| formula | space group | system | method | result |
|---|---|---|---|---|
| monoclinic La₃IrPt | C2/m | - | DFT-r2SCAN | D(E) averaged from about 0.4 eV below to about 0.4 eV above E_F 0.724 states/eV per atom |
| tetragonal Mg₅Sc₃(100) | I4/mmm | 10.0 Å thick | DFT-PBEsol | surface energy σ 1.05 J/m^2 |
| orthorhombic Fe₃CoPtNi₃ | Fmmm | neutral vacant platinum site, simulation box of 32 atoms | HSEsol | D(E) averaged from about 0.4 eV below to about 0.4 eV above E_F 0.299 states/eV per atom; spin polarization near the Fermi level -34.68 %; total spin moment m_s of the cell 55.45 μB; largest single-site spin moment (m_max) 3.369 μB |
| orthorhombic La₂NiGaSi₂(100) | Imm2 | 8.3 Å thick | HSE03 | theoretical bandgap energy 0.00 eV |